LAK on r²SCAN geometries gives an O atom (bonded to 1 In and 2 Ga; 3.27 Å from the defect) at interstitial H (charge +1; as a hydroxyl; nearest metals Zn at 2.3 Å, In at 2.7 Å, In at 2.7 Å, In at 2.8 Å and Zn at 3.0 Å) in a-InGaZnO₄ (cooling rate 3 K/ps) (remark: such values missed their lab check; a learned potential made the glass) a quadrupole coupling C_Q of ¹⁷O of 4.49 MHz.